Crystal & Symmetry & Case & Method & Remark & Result \\
\hline
SrMnSb$_2$ & P4/nmm & - & DFT-HSE06 & - & net spin moment 0.00 Bohr magnetons per atom \\
Ta$_3$NbRu$_3$Co & Amm2 & shear strain of +1.5% between the [100] and [001] directions & DFT-r2SCAN & - & nearest-neighbor distance averaged over all atoms 2.601 Å; d$_{min}$(Ta–first shell) 2.495 Å; distance from Ta to its farthest first-shell neighbor 3.188 Å \\
ZrVCu$_2$Ga$_4$ & P4mm & - & DFT-r2SCAN & - & volume 15.2 A^3/atom \\
In$_2$Ti$_2$O$_7$ & C2/m & - & SCAN+rVV10 & - & theoretical band-gap energy 3.73 eV \\
MnTiVO$_4$ & Cm & +1.6% isotropic strain within the (010) plane & DFT-PBEsol & doubtful: the average over energy may be far from the value at the Fermi level itself, and can even change the other way & near-Fermi-level density of states (DOS, window half-width ≈ 0.2 eV) 0.352 states/eV per atom \\
Cu3Au-type Ni$_3$In & - & spin-unpolarized & WC & - & near-Fermi-level density of states (DOS, window half-width ≈ 0.4 eV) 1.339 states/eV per atom \\
In$_2$CuAu$_3$Sn$_3$ & P3m1 & - & DFT-PBEsol & - & lowest Γ-point phonon frequency excluding acoustic modes (imaginary reported as negative) 11.23 cm⁻¹ \\
NbRu & P4/nmm & - & DFT (LDA) & doubtful & mean Fermi velocity ⟨v$_F$⟩ 2.651 10⁵ m/s \\
Al$_6$S$_2$OSe$_6$ & Imm2 & - & DFT-PBEsol & - & average electron effective mass 0.23 m₀ \\
Ga3AlNSb3 & Pmm2 & - & r2SCAN+rVV10 & doubtful: it includes the strain energy of another functional's geometry & formation energy per atom -0.07 eV atom⁻¹ \\
Ti$_5$Cd$_2$ & C2/m & - & PET-OMat-S (machine-learned potential) & - & volume 18.1 A^3/atom \\
V15Nb & Cmmm & - & DFT-PBEsol & - & near-Fermi-level density of states (DOS, window half-width ≈ 0.4 eV) 1.593 states/eV per atom \\
SrIn$_2$ & P6/mmm & - & DFT (LDA) & - & volume 27.4 A^3/atom \\
Rb$_2$Sb$_2$TeSe$_3$ & P1 & - & HLE17 & - & theoretical band-gap energy 1.91 eV \\
Hf$_2$CN & Pmm2 & - & PET-OMat-S (machine-learned potential) & - & volume 12.1 A^3/atom \\
La$_2$GaTe & Cmcm & - & N12 & - & volume 30.2 A^3/atom \\